Simulation summary

crystal, symmetry, theory, remark, result
delta-Ni2Al3, P-3m1, TM, -, volume 13.4 Å³ per atom
Pb3Te4, "R-3m, #166", LDA, doubtful: it includes the strain energy of another functional's geometry, formation energy -0.20 eV per atom